First-principles data

baddeleyite (ZrO2), N_{O}-Y_{Zr} associate, charge -1, spin 1/2, on the O site with 4 Zr at a mean 2.21 Å, about C1 symmetry, nucleus: O with 3 Zr at 2.14 to 2.21 Å and 1 Y at 2.25 Å, 2.75 Å from the atom with the most spin
functional: DD-PBE0 on HSE06 geometries
remark: this charge is never the stable one
isotropic ¹⁷O hyperfine coupling a: -6.38 MHz
axial ¹⁷O hyperfine coupling b (A∥ = a + 2b): -4.18 MHz
quadrupole coupling eQVzz/h of ¹⁷O: 1.30 MHz
net spin on the atom (in its Voronoi cell): 0.022 electrons

ferroelectric orthorhombic HfO2, La_{Hf}-H_{i} associate, charge -1, spin 1/2, about C1 symmetry, nucleus: O with 4 Hf at 2.10 to 2.29 Å and 1 H at 2.22 Å, 2.22 Å from the atom with the most spin
functional: r2SCAN on HSE06 geometries
remark: this charge is never the stable one; the electron may be partly the host's own; in a test radical the isotropic part was over 25% off the all-electron value
isotropic ¹⁷O hyperfine coupling a: -35.7 MHz
axial ¹⁷O hyperfine coupling b (A∥ = a + 2b): -7.99 MHz

α-Al2O3, Ge_{Al}-Hf_{Al} associate, charge +1, spin 1/2, about C3 symmetry, nucleus: O with 1 Ge at 1.83 Å and 3 Al at 1.88 to 2.05 Å, 1.83 Å from the atom with the most spin, mean of 3 alike
functional: PBEsol on HSE06 geometries
remark: this charge is never the stable one
isotropic ¹⁷O hyperfine coupling a: -66.9 MHz
axial ¹⁷O hyperfine coupling b (A∥ = a + 2b): -10.9 MHz
quadrupole coupling eQVzz/h of ¹⁷O: -3.60 MHz
net spin on the atom (in its Voronoi cell): 0.066 electrons

HfZrO4 (Pc), La_{Hf}-N_{O} associate, polar orthorhombic phase, Hf and Zr in alternate (001) planes, charge +1, spin 1/2, on the O site with 2 Hf and 2 Zr at a mean 2.19 Å, about C1 symmetry, nucleus: O with 2 Hf at 2.11 to 2.25 Å and 2 Zr at 2.16 to 2.38 Å, 2.63 Å from the atom with the most spin
functional: DD-PBE0 on HSE06 geometries
remark: this charge is never the stable one
isotropic ¹⁷O hyperfine coupling a: -2.85 MHz
axial ¹⁷O hyperfine coupling b (A∥ = a + 2b): -2.92 MHz
quadrupole coupling eQVzz/h of ¹⁷O: 1.09 MHz
net spin on the atom (in its Voronoi cell): 0.016 electrons

HfSiO4 (I41/amd), Co_{Hf} center, charge 0, spin 5/2, about Cs symmetry, nucleus: O with 1 Si at 1.63 Å, 1 Co at 2.08 Å and 1 Hf at 2.25 Å, 2.08 Å from the atom with the most spin, mean of 2 alike
functional: r2SCAN on HSE06 geometries
remark: in a test radical the isotropic part was over 25% off the all-electron value
isotropic ¹⁷O hyperfine coupling a: -19.1 MHz
axial ¹⁷O hyperfine coupling b (A∥ = a + 2b): -2.94 MHz